Task: estimate the r2SCAN meta-GGA result for hexagonal Gd$_{3}$CdAlS$_{7}$ (space group P6$_{3}$, No. 173) (at 600 K).
Answer: phononic part of the thermal conductivity for heat flow along the crystallographic a axis 0.76 W m-1 K-1, b-axis lattice thermal conductivity 0.76 W m-1 K-1 and κ$_{ph}$ ∥ c 1.0 W m-1 K-1

Task: estimate the r²SCAN and HSE06 result for triclinic CaAgF$_{6}$ (space group P$\bar{1}$, No. 2).
Answer: ε(0) 9.2

Task: estimate the r2SCAN meta-GGA result for CaSiTeO6 (space group P312).
Answer: highest thickness-shear piezoelectric coupling K² 0.7 %, maximum effective transverse piezoelectric coefficient e$_{31}$,f 0.34 C/m² and largest energy harvesting figure of merit e$_{31}$,f²/ε 1.3 GPa

Task: estimate the r²SCAN and r²SCAN+rVV10 result for Ag2ScAlTe4 (space group I-4).
Answer: largest linear electro-optic coefficient 7.99 pm/V, largest product of the cubed refractive index and the Pockels coefficient 171 pm/V and maximum electro-optic figure of merit n³r/ε (ε along the field) 17.4 pm/V